{"formula": "CsPtCoF₅", "sg": "Imma", "xc": "PBE+U", "calculated gap between filled and empty bands at the mesh's k-points, which can be wider than the band gap (0 if under 0.1 eV) [eV]": 0.88}